DFT results

Cd5Te4S [R3m] by r2SCAN+rVV10 -> atomic volume 33 Å³/atom
YHf3N4 [Cmmm] by DFT (r2SCAN) -> atomic volume 12 Å³/atom
LuBi3O6 [R-3] by DFT (r2SCAN) -> atomic volume 17 Å³/atom
Ag2ZnIn2S5 [C2221] by DFT (r2SCAN) -> atomic volume 23 Å³/atom